First-principles data

* In5BAs6 (Pm), +2% biaxial strain in the (001) plane, other dimensions held: r2SCAN mean distance to the nearest neighbour 2.481 Å, shortest distance from In to its first shell of neighbours 2.603 Å, longest distance from In to its first shell of neighbours 2.812 Å